hollandite-type KCr4O8 by GGA-PBEsol -> density 4.54 g cm⁻³, DOS(EF) 0.28 per eV per atom
La2Te3 (Fddd), no spin by GGA-PBE -> calculated Eg^dir 1.34 eV; vs experiment: La2Te3 (I-43d): band gap = 1.4 eV